Simulation summary

Within r²SCAN+rVV10 with HSE06 band edges, an oxygen antisite on the chlorine site (OCl) in matlockite-type BiClO is found to have a zero-phonon line energy E_ZPL for capture of an electron by the defect with charge 0 of 2.52 eV, a d_FC (electron capture, initial charge state 0) of 1.43 eV, an average phonon energy ⟨ħω⟩ for electron trapping at a defect of charge 0 of 30 meV, a lower bound on the HR factor for electron capture at charge 0 of 46.9, a classical electron capture barrier ΔE_b (initial charge 0) of 0.21 eV and a PL peak position for radiative electron capture by the 0 charge state of 1.09 eV.
Within HSE06 on a learned potential's paths, calcium diffusing interstitially in calcium gallium oxide Ca₃Ga₂O₆ (I4/mmm) (ion charge: 2, path: the easiest) is found to have an E_mig of 0.45 eV.
A chemically disordered alloy of AgAl₀.₁In₀.₉Te₂ (I4̄2d) was studied in r²SCAN+rVV10, where its heat of mixing equals 0.8 meV/atom, its regular-solution interaction parameter equals 0.034 eV per shared site, its volumetric mass density equals 5.88 g/cm3 and its volume in excess of the Vegard's law prediction equals 0.0 %.
Within DFT-r2SCAN, the (211) surface of cubic ZrO2 (Fm-3m) (ending in half a plane of ZrO2 over ZrO2, from the bulk band edges) is found to have an ionization energy of 6.64 eV.
Within DFT-r2SCAN, a (100)-oriented O₄PTlZn surface (P2₁) (top layer Tl, then O) is found to have a surface energy γ of 0.46 J m-2.
Si on Sb's site in PbSb2O6-type CaSb2O6 (P-31m) (in the growth that favours it most) was studied in r²SCAN with HSE06 band edges (remark: further charges may be stable), where its defect formation energy of the 0 charge state for E_F at the valence band edge equals 2.53 eV and its defect formation energy of the -1 charge state for E_F at the valence band edge equals 4.58 eV.
the aluminum rhodium chloride AlRhCl₆ (C2) was studied in r²SCAN+rVV10, where its volume per atom equals 21.9 A^3/atom.
The (10-1) surface of Sr6Te3SeS2 (C2/m) (ending in Sr6Te3SeS2 over Sr6Te3SeS2) was studied in r²SCAN+rVV10, where its surface relaxation Δz of the outer Sr atoms (relative to the slab center, outward positive) equals -0.07 Å, its surface relaxation Δz of the outer Te atoms (relative to the slab center, outward positive) equals 0.18 Å, its surface relaxation Δz of the outer Se atoms (relative to the slab center, outward positive) equals -0.02 Å and its surface relaxation Δz of the outer S atoms (relative to the slab center, outward positive) equals -0.12 Å.